DFT results

Crystal  Space group  System  Theory  Average outward displacement of the defect's nearest neighbors [angstrom]  Largest atomic shift in the host crystal [angstrom]
MoSSe  P-6m2  neutral Mo vacancy (next to 6 S), 24-atom cell  rev-vdW-DF2  0.025  0.051